When an adlayer of CH3O on Al-terminated Al3Ta(110) (1.4 nm² cell) is calculated with r2SCAN+rVV10//rev-vdW-DF2 (remark: not checked against measurements; the surface itself rearranges; may be far too high, as forms that rebuild the surface were set aside), the adsorbate formation energy, averaged over all adsorbates at 11.5/nm², with respect to CH4(g), H2O(g) and H2(g) is 0.02 eV and the adsorbate formation energy, averaged over all adsorbates at 12.9/nm², with respect to CH4(g), H2O(g) and H2(g) is 0.17 eV.

We ran r2SCAN + Landauer transport on the Si-terminated fluorite CoSi2(111) / C54 TiSi2(001) junction (bottom → top, 7:4 surface cells, max. strain 2.3%, θ = 10° between close-packed rows of successive crystals, axes a < b < c) (remark: this method missed its lab check on sharp joins of pure metals; an idealized interface) and found that its area-normalized resistance is 2.24 fΩ m², its mean electron reflection probability 1 − ⟨T⟩, incident from the bottom CoSi2 lead is 68.8 %, its R̄ for electrons incident from the upper TiSi2 is 48.9 % and its Landauer conductance divided by cross-sectional area is 0.2627 ×10¹⁵ S/m².